{"compound": "α-gallium mononitride", "system": "complex formed by hydrogen in an interstitial position and an arsenic dopant on a nitrogen site, charge +1, Cs symmetry, local vibrational mode: the 3rd highest of 4, a bend or wag of H across its bond to N", "method": "RPBE at r2SCAN's lattice", "harmonic frequency calculated in the 72-atom host supercell with one k-point [cm-1]": 781}
{"compound": "methylated amorphous SiO2 with 2.8 Si-CH3/nm² and 1.4 OH/nm² (model of SiOCH)", "system": "reaction Si(OH)(OtBu)3 → C12H27O4Si* + H* (by O-H scission, opening one of the surface's Si-O bonds; Si(OH)(OtBu)3 = tris(tert-butoxy)(hydroxy)silane), 1.45 nm² supercell, gas pressure 10 Pa", "method": "transition-state theory on optB88-vdW//r2SCAN+rVV10", "remark": "r2SCAN+rVV10 missed its lab check on sticking probabilities; a lower path may exist; one patch of a glass that a learned potential made; the slab may have a lower form; with estimated vibrations", "base-10 logarithm of the unimolecular rate constant from the adsorbed state in s⁻¹ at 250 °C": -2.0}
{"compound": "bare m-HfO2(-111) surface", "system": "C atom (bonded to 3 H and C; one of 2 alike) of intact adsorbed acetylacetone (enol), coverage 0.76 × 10¹⁴ cm⁻²", "method": "r2SCAN ΔSCF on r2SCAN+rVV10 geometries", "remark": "its lab check passed, but had no case like this; at best metastable, as a reacted form is lower", "C 1s binding energy (referenced to the vacuum level of the adsorbate-free surface, calibrated to one measured line) [eV]": 290.00}
{"compound": "tetragonal (P42/nmc) Hf0.5Zr0.5O2 with Sc on 12.5% of the cation sites and Ta on 12.5% of the cation sites", "system": "stress-free, one quasi-random Hf12Zr12Sc4Ta4O64 cell", "method": "HSE06", "remark": "not checked against measurements; the tetragonal cell is distorted, and is tetragonal only on average", "calculated E_gap (counting any defect levels) [eV]": 5.5}
{"compound": "F–Pt pair (neutral atoms, isolated)", "system": "collision treated classically, repulsive wall only, lowest state found, as a function of relative translational energy", "method": "scalar-relativistic CCSD(T)", "remark": "not checked against measurements", "diffusion cross section at 100 eV [Å²]": 3.11, "diffusion cross section at 300 eV [Å²]": 1.92, "diffusion cross section at 1000 eV [Å²]": 1.02, "diffusion cross section at 3000 eV [Å²]": 0.503}
{"compound": "the gas-phase dissociative electron attachment e⁻ + HO2 → O2 + H⁻", "system": "parent molecule: hydroperoxyl radical", "method": "ωB97M-V//ωB97X-D3(BJ)", "remark": "not checked against measurements", "thermochemical threshold at 0 K [eV]": 1.29}
{"compound": "wurtzite aluminium nitride", "space_group": "P63mc", "system": "arsenic dopant on a nitrogen site, charge +1, spin 1/2, about C3v symmetry, nucleus: Al with 3 N at 1.85 to 1.88 Å and 1 As at 2.27 Å, 2.27 Å from the atom with the most spin, mean of 3 alike", "method": "PBEsol on HSE06 geometries", "quadrupole coupling constant C_Q(²⁷Al) [MHz]": 6.28, "N↑ − N↓ in the atom's Voronoi cell [electrons]": 0.014}
{"compound": "zinc-blende SiGe", "space_group": "F-43m", "system": "interstitial Fe, an ordered alloy, charge 0, spin 1, about Td symmetry, nucleus: Si with 4 Ge at 2.40 Å, 8.2 Å from the atom with the most spin, mean of 24 alike", "method": "PBEsol on HSE06 geometries", "remark": "the isotropic part lacks core polarization", "isotropic HFCC of ²⁹Si [MHz]": 1.10, "silicon-29 dipolar hyperfine coupling constant (A∥ − A_iso)/2 [MHz]": -0.10}
{"compound": "amorphous In-Ga oxide (In:Ga = 1:5)", "system": "Ga atom (bonded to 4 O; to 5 O without the defect; 2.07 Å from the defect) at an O vacancy (charge +2; the missing O was bonded to 3 Ga; nearest metals Ga at 2.0 Å, Ga at 2.1 Å, Ga at 2.5 Å, In at 3.0 Å and Ga at 3.3 Å)", "method": "r²SCAN", "remark": "not checked against measurements; a learned potential made the glass; without the cell's charged background, about 0.2 eV higher per unit of positive charge; with the core hole its sign may differ", "initial-state Ga 1s core-level binding energy shift relative to the Ga average in the defect-free film [eV]": 0.41, "initial-state Ga 1s core-level shift (CLS) from the same atom's binding energy in the pristine structure [eV]": 0.32}
{"compound": "Ge–Rh pair (neutral atoms, isolated)", "system": "pair energy minus the sum of the isolated-atom energies, lowest state found", "method": "scalar-relativistic CCSD(T)", "remark": "not checked against measurements", "pair potential V(r) at r = 1.5 Å [eV]": 10.42, "pair potential V(r) at r = 1.6 Å [eV]": 4.471, "pair potential V(r) at r = 1.8 Å [eV]": -1.479, "pair potential V(r) at r = 2 Å [eV]": -3.415}
{"compound": "amorphous In-Ga-Zn-O (In:Ga:Zn = 2:1:1)", "system": "Zn atom (bonded to 4 O at 1.91 to 2.01 Å), defect-free, melt-quenched sample 3", "method": "r²SCAN", "remark": "such values missed their lab check; a learned potential made the glass", "⁶⁷Zn quadrupolar coupling constant C_Q [MHz]": -17.2, "quadrupolar asymmetry": 0.70}
{"compound": "*CH3CH(CH3)NCHCH3 → *CH3CH(CH3)NCCH3 + *H on CoSi2(111) (Si-terminated)", "method": "RPBE//rev-vdW-DF2", "remark": "the barrier may be too low, as DFT didn't follow the whole path", "E_TS − E(gas-phase reactant) [eV]": 0.56}
{"compound": "GaAl7N8", "space_group": "Cm", "system": "nickel in an interstitial position, chemically ordered alloy", "method": "r2SCAN with HSE06 band edges", "remark": "a lower state may be missing", "zero-phonon line for electron capture in charge state +1 [eV]": 2.67, "Franck–Condon shift for electron capture at charge +1 [eV]": 0.78, "⟨ħω⟩ (e⁻ capture, initial q = +1) [meV]": 72, "HR factor S, lower limit (e⁻ capture, charge state +1)": 10.8, "classical nonradiative multiphonon (NMP) barrier for electron capture in charge state +1 [eV]": 1.14, "photoluminescence linewidth at 300 K for recombination of a conduction-band electron with the defect in charge state +1 [eV]": 0.59}
{"compound": "amorphous In-Ga-Zn oxide (In:Ga:Zn = 1:3:6)", "system": "O atom (bonded to 2 In, 1 Ga and 1 Zn; 2.98 Å from the defect) at an O vacancy (charge 0; the missing O was bonded to 1 In, 2 Ga and 1 Zn; nearest metals Ga at 1.6 Å, Ga at 1.7 Å, Zn at 1.8 Å, In at 2.8 Å and Ga at 3.2 Å)", "method": "HSE06 on r2SCAN geometries", "remark": "such values missed their lab check; a learned potential made the glass", "¹⁷O quadrupolar coupling constant C_Q [MHz]": -2.72}
{"compound": "ionizing electron–Nb(NH2)4 collision in the gas phase that yields the Nb(NH2)3 cation, a neutral NH2 fragment and 2 free electrons", "method": "r2SCAN-D4//ωB97X-D3(BJ)", "remark": "not checked against measurements", "thermochemical threshold at 0 K [eV]": 9.44}
{"compound": "perovskite SrHfO3", "system": "(001) film at +2% biaxial strain, space group Pnma", "method": "PBEsol", "remark": "not checked against measurements", "wavenumber of the lowest-lying optic mode at the Brillouin-zone centre (20-atom cell, no LO–TO splitting) [cm-1]": 72, "maximum zone-center optical frequency ω_max for the 20-atom cell excluding LO-TO splitting [cm-1]": 789}
{"compound": "gas-phase dissociative ionization e⁻ + Ga(vinyl) → Ga + C2H3⁺ + 2 e⁻", "method": "r2SCAN-D4//ωB97X-D3(BJ)", "remark": "not checked against measurements", "thermochemical threshold at 0 K [eV]": 11.61}
{"compound": "O_i in low-density a-InGaZnO4 (ρ = 5.53 g/cm³)", "system": "site with a peroxide configuration at q = 0, O–Ga = 1.87 Å and O–Zn = 1.95 Å on one O, O–Zn = 1.96 and 2.19 Å on the other", "method": "r²SCAN", "remark": "a learned potential made the glass; not checked against measurements, and a related check on crystals missed; one site in one model; includes a lasting rearrangement of the glass", "(-2/0) transition level above the valence band [eV]": 0.60}
{"compound": "non-crystalline Si3N4 with 4.3 surface NH2 and 4.3 surface NH per square nanometer", "system": "HfCl4 adsorbed on a full inhibitor layer of acetic acid (bound by AcOH + NH2* → C2H3O2* + NH3; 4.3 per nm²), in-plane cell area 1.16 nm²", "method": "transition-state theory on HSE06-D3(BJ)//r2SCAN+rVV10", "remark": "not checked against measurements; one patch of a glass that a learned potential made; the slab has a lower form; with estimated vibrations", "molecular desorption activation energy from the local Arrhenius slope at 250 °C [eV]": 1.85, "log10(k_des/s⁻¹) for molecular desorption at 150 °C": -4.0, "log10(k_des/s⁻¹) for molecular desorption at 250 °C": 0.2, "log10(k_des/s⁻¹) for molecular desorption at 350 °C": 3.0}
{"compound": "the gas-phase ion-pair formation e⁻ + CFClBr → CFBr⁺ + Cl⁻ + e⁻", "method": "ωB97M-V//ωB97X-D3(BJ)", "remark": "not checked against measurements", "thermochemical threshold at 0 K [eV]": 8.81}
{"compound": "rutile-type TiO2 with 1 W on the Ti sublattice and 2 N on the O sublattice per 8-formula-unit cell", "system": "minimum-energy configuration among those examined, no residual stress, sp. gr. Cm", "method": "r2SCAN+rVV10", "remark": "not checked against measurements", "⟨Ti–X⟩ bond length [angstrom]": 1.959, "shortest bond distance involving titanium [angstrom]": 1.861, "effective number of neighbours coordinating titanium": 5.8, "Δr_max(Ti) from the ideal site [angstrom]": 0.12, "⟨W–X⟩ bond length [angstrom]": 1.910, "shortest bond distance involving tungsten [angstrom]": 1.785}
{"compound": "the aqueous cleavage of the Si-C bond of Si(OH)2F-CH3 (a cluster model of a low-k organosilicate) by HF", "system": "3 further explicit waters, etchant at 1 mol/L, associative path", "method": "PBE0-D3(BJ)/SMD//B3LYP-D4", "remark": "this method missed its lab check; the change with temperature is unreliable", "log10 of the Eyring rate constant per bond (s⁻¹) at 80 °C and 1 M etchant": -10.6}
{"compound": "the reaction CH3I* → CH3* + I* on Al/Co-terminated CoAl(110)", "method": "optB88-vdW//rev-vdW-DF2", "remark": "the same calculation in rev-vdW-DF2 missed its lab check; the program warned about an electronic state", "activation energy from the adsorbed reactant [eV]": 0.47, "E_TS − E(gas-phase reactant) [eV]": -0.49}
{"compound": "MnP-type RhSb", "system": "crystal structure from r2SCAN, cell edges b, a, c in order of increasing length", "method": "PBEsol", "specific Sharvin conductance, (001) plane [×10¹⁵ S/m²]": 0.357, "specific Sharvin conductance, (100) plane [×10¹⁵ S/m²]": 0.313, "specific Sharvin conductance, (010) plane [×10¹⁵ S/m²]": 0.370, "specific Sharvin conductance, (110) plane [×10¹⁵ S/m²]": 0.367, "specific Sharvin conductance, (101) plane [×10¹⁵ S/m²]": 0.353, "specific Sharvin conductance, (011) plane [×10¹⁵ S/m²]": 0.378}
{"compound": "exchange reaction Si(OH)3(OB(OH)2) + H2SO4 → S(O)2(OH)(OB(OH)2) + Si(OH)4 in aqueous medium", "system": "in pure water, 1 M undissociated molecules, continuum solvation only", "method": "LC-ωPBE-D3(BJ)/SMD//B3LYP-D4", "remark": "checked against only a few measurements", "ΔG at 25 °C [kJ/mol]": 14.3}
{"compound": "AlCl3 on the hydroxylated (001) facet of anatase-phase TiO2 carrying 4.7 terminal OH groups per nm²", "system": "molecularly adsorbed at 0.78 per nm²", "method": "RPBE-D3//r2SCAN+rVV10", "remark": "not checked against measurements; the real surface's reconstruction is left out; counts from the monomer, though the vapour can be largely dimers", "binding energy to the surface (negative if bound) [eV]": -1.97}
{"compound": "reaction CN* → C* + N* on Hf/N-terminated HfN(100)", "method": "r2SCAN+rVV10//rev-vdW-DF2", "remark": "not checked against measurements; the program warned about an electronic state", "reaction energy relative to isolated adsorbed species, without coadsorbate interactions [eV]": 2.21}
{"compound": "bulk InP (F-43m) in which O substitutes for 6.25% of the P (N_O = 1.2×10²¹ cm⁻³)", "system": "regular array of uncharged dopant atoms, r2SCAN+rVV10-optimized cell of the undoped host, spin-orbit effects omitted", "method": "r²SCAN", "remark": "not checked against measurements", "calculated energy gap of the pure host crystal [eV]": 1.083}
{"compound": "V_O containing one H in amorphous In_1Ga_1Zn_2O_x", "system": "charge +1, H coordinated by In at 1.85 Å and Zn at 1.98 Å, nearest-neighbour O of H at 2.62 Å", "method": "r²SCAN", "remark": "a learned potential made the glass; this method's wavenumbers just missed their lab check", "highest harmonic wavenumber of H [cm-1]": 1449, "net charge on H by Bader partitioning [e]": -0.44}
{"compound": "germanium", "space_group": "Fd-3m", "system": "uniaxial tension along [111] superimposed on a constant hydrostatic tensile stress of 2 GPa, other stress components relaxed, stress and strain relative to the hydrostatic state", "method": "r²SCAN", "transverse strain ε_⊥ orthogonal to [1-10] and the load under an applied tensile strain of 1% [%]": -0.1, "transverse strain ε_⊥ orthogonal to [1-10] and the load under an applied tensile strain of 2.5% [%]": -0.2, "transverse strain ε_⊥ orthogonal to [1-10] and the load under an applied tensile strain of 5% [%]": -0.4, "transverse strain ε_⊥ orthogonal to [1-10] and the load under an applied tensile strain of 7.5% [%]": -0.5, "transverse strain ε_⊥ orthogonal to [1-10] and the load under an applied tensile strain of 10% [%]": -0.7, "transverse strain ε_⊥ orthogonal to [1-10] and the load under an applied tensile strain of 12.5% [%]": -0.7}
{"compound": "an O vacancy in amorphous In-Ga-Zn oxide (In:Ga:Zn = 3:2:1)", "method": "DD-PBE0 + transition-state theory with r2SCAN prefactors", "remark": "a learned potential made the glass; not checked against measurements", "σ(E_a) of the defect diffusivity across samples, q = +2, T = 100–400 °C [eV]": 0.19}
{"compound": "glassy Ga2O3", "system": "O atom (bonded to 3 Ga; 3.22 Å from the defect) at interstitial H (charge +1; as a hydroxyl; nearest metals Ga at 2.3 Å, Ga at 2.4 Å, Ga at 2.5 Å, Ga at 2.7 Å and Ga at 3.1 Å)", "method": "r²SCAN", "remark": "not checked against measurements; a learned potential made the glass; without the cell's charged background, about 0.2 eV higher per unit of positive charge; with the core hole its sign may differ", "initial-state O 1s core-level binding energy shift relative to the O average in the defect-free film [eV]": -0.01, "initial-state O 1s core-level shift (CLS) from the same atom's binding energy in the pristine structure [eV]": 0.52}